Computed values

According to PBEsol, rock-salt terbium(III) nitride (remark: 4f levels left out) has a calculated energy gap of 0.00 eV.
At the DD-r2SCANH with spin-orbit coupling level, Ba3InS4Cl (I4/mcm) (on the r2SCAN+rVV10 structure) shows a calculated energy gap of 4.59 eV.